Simulation summary

When In replacing Si in β-silicon nitride (q = -3, In relaxed off-site to a vacancy–interstitial-like geometry, no electron–phonon scattering, defect density 1e20 cm⁻³, isotropic average) is calculated with r2SCAN + T-matrix and Boltzmann transport (remark: this method missed its lab check on dopants that give free carriers; the defect's scattering is probably a little low; this method makes the pure crystal's conductivity far too high), the added thermal resistivity at 300 K is 12 m K/kW.
When Ti on Ga's site in zinc-blende GaP [F-43m] (charge +1) is calculated with DFT-r2SCAN, the distance from Ti to P (the 4 nearest P) is 2.39 Å and the stretching force constant between Ti and P (the 4 nearest P) is 8.2 eV/Å².